First-principles data

Formula; Space group; Case; Theory; Remark; Result
Pd5Se2; P-1; I substituting for Se, 1 in 8; HISS; -; density of states within about 0.4 eV of the Fermi level 0.379 states/eV per atom
GaZn3Ba; I4mm; neutral native Zn interstitial, 25-atom supercell; r2SCAN+SOC; -; density of states within about 0.4 eV of the Fermi level 0.401 states/eV per atom
NiCoZr4; I422; neutral Ni vacancy, 24-atom supercell; r²SCAN; -; density of states within about 0.4 eV of the Fermi level 1.194 states/eV per atom
TiHf2CN2; P-3m1; Sn atom occupying a Hf lattice site, 1 out of 8; rSCAN; -; density of states within about 0.4 eV of the Fermi level 0.329 states/eV per atom
Ga2Rh3Ca; P6/mmm; neutral Rh vacancy, 36-atom supercell; HISS; -; density of states within about 0.4 eV of the Fermi level 0.373 states/eV per atom
infinite-layer SrCuO2; P4/mmm; Y substituting for Sr, 1 in 8; BEEF-vdW; -; density of states within about 0.4 eV of the Fermi level 0.175 states/eV per atom
Ta12SbAs17P6; Cm; -; OFR2; -; density of states within about 0.4 eV of the Fermi level 0.142 states/eV per atom
BiAuSr2; P4/mmm; -; r²SCAN; -; density of states within about 0.4 eV of the Fermi level 0.292 states/eV per atom
Al3FeTi3Si2; P31m; As atom occupying a Si lattice site, 1 out of 6; rMS-RPBEl; -; density of states within about 0.4 eV of the Fermi level 0.720 states/eV per atom
Cr5Te6Se2; C2/m; neutral Se vacancy, 26-atom supercell; SCAN; -; "density of states within about 0.4 eV of the Fermi level 0.291 states/eV per atom; spin polarisation near the Fermi level 74.20 %; net spin moment of the cell 30.09 μB; largest spin moment on one atom 3.517 μB"
GaWSrO5; C2/c; Nb atom occupying a W lattice site, 1 out of 4; r²SCAN; -; density of states within about 0.4 eV of the Fermi level 0.278 states/eV per atom
WV2; Fd-3m; Fe atom occupying a W lattice site, doped with 12.5% iron; r²SCAN; -; "density of states within about 0.4 eV of the Fermi level 0.607 states/eV per atom; spin polarisation near the Fermi level 20.74 %; net spin moment of the cell 4.641 μB; largest spin moment on one atom 3.141 μB"
MnB2; P6/mmm; W atom occupying a Mn lattice site, 1 out of 8; PBEsol; not the ground state; "density of states within about 0.4 eV of the Fermi level 0.399 states/eV per atom; spin polarisation near the Fermi level 2.47 %; net spin moment of the cell 12.71 μB; largest spin moment on one atom 1.829 μB"
Al3Zn5La2; P-4m2; -; r2SCAN+SOC; -; density of states within about 0.4 eV of the Fermi level 0.403 states/eV per atom
V5S8; C2/m; Ni atom occupying a vanadium lattice site (site 1 of 3), 1 out of 10; HSE06; -; "density of states within about 0.4 eV of the Fermi level 0.145 states/eV per atom; spin polarisation near the Fermi level 16.80 %; net spin moment of the cell 11.11 μB; largest spin moment on one atom 1.731 μB"
Al12Si; Im-3; -; LDA; doubtful; density of states within about 0.4 eV of the Fermi level 0.437 states/eV per atom
TiZrTe4; P2/m; -; HSE06+D3(BJ); -; density of states within about 0.4 eV of the Fermi level 0.239 states/eV per atom
SnCu4Ag; F-43m; Al atom occupying a Sn lattice site, 1 out of 4; r²SCAN; -; density of states within about 0.4 eV of the Fermi level 0.360 states/eV per atom
kagome V3KSb5; -; Si atom occupying a Sb lattice site (3-fold site), 1 out of 15; LDA; -; density of states within about 0.4 eV of the Fermi level 0.585 states/eV per atom
Pd2ZrHf3; P4mm; neutral Zr on the Hf site (next to 5 Hf, 4 Pd and 4 Zr), 24-atom supercell; vdW-DF3-opt2; -; density of states within about 0.4 eV of the Fermi level 0.671 states/eV per atom
PdSc3O; Cmcm; neutral Sc vacancy (14-fold site), 30-atom supercell; HSE06; -; density of states within about 0.4 eV of the Fermi level 0.562 states/eV per atom
epsilon-Fe2N-type W2C; -; Sb atom occupying a W lattice site, 1 out of 18; MS0; -; density of states within about 0.4 eV of the Fermi level 0.501 states/eV per atom
D019 Co3Mo; -; -; LDA; -; "density of states within about 0.4 eV of the Fermi level 1.016 states/eV per atom; spin polarisation near the Fermi level -1.68 %; largest spin moment on one atom 0.193 μB"
MnN; I4/mmm; S substituting for N, 1 in 16; optB88-vdW; -; "density of states within about 0.4 eV of the Fermi level 0.640 states/eV per atom; spin polarisation near the Fermi level -0.31 %; net spin moment of the cell 0.569 μB; largest spin moment on one atom 2.974 μB"
FeCoNiAl; F-43m; neutral Co vacancy, 32-atom cell; r²SCAN; -; "density of states within about 0.4 eV of the Fermi level 0.570 states/eV per atom; spin polarisation near the Fermi level -51.98 %; largest spin moment on one atom 3.209 μB"
InTe; Fm-3m; Ag atom occupying an In lattice site, 1 out of 16; LDA; -; density of states within about 0.4 eV of the Fermi level 0.411 states/eV per atom
LaNiAl; P21/c; Cd substituting for Al, 1 in 8; r²SCAN; -; density of states within about 0.4 eV of the Fermi level 0.564 states/eV per atom
alpha′-InAg3; Pm-3m; As atom occupying an In lattice site, 1 out of 8; SG4; -; density of states within about 0.4 eV of the Fermi level 0.328 states/eV per atom
NiPt7; Fm-3m; neutral B interstitial, 32-atom supercell; HISS; doubtful: the cells may be in different spin or electronic states, so their differences needn't come from the stated change; "density of states within about 0.4 eV of the Fermi level 0.485 states/eV per atom; spin polarisation near the Fermi level -32.73 %; net spin moment of the cell 15.93 μB; largest spin moment on one atom 1.501 μB"
Cu2Ca3O4Br2; I4/mmm; neutral Ca vacancy (8-fold site), 33-atom supercell; r2SCAN+D3(BJ); -; density of states within about 0.4 eV of the Fermi level 0.192 states/eV per atom
RuTiSi; Pnma; neutral Ti on the Si site, 24-atom supercell; PBEsol; doubtful: the average over energy may be far from the value at the Fermi level itself, and can even change the other way; density of states within about 0.4 eV of the Fermi level 0.666 states/eV per atom
HfNb3WC5; R3m; Ti substituting for Hf, 1 in 4; r2SCAN-L; doubtful: the cells may differ in a second way, such as a distortion that only some of them made, so their differences needn't come from the stated change; density of states within about 0.4 eV of the Fermi level 0.343 states/eV per atom